compound; space group; case; functional; lowest optical phonon at the zone centre (negative if imaginary) [cm⁻¹]
WPt₂Cu; P4/mmm; biaxial ε∥ = -0.75%, (100) plane; PET-OMAD-S (machine-learned potential); 100.5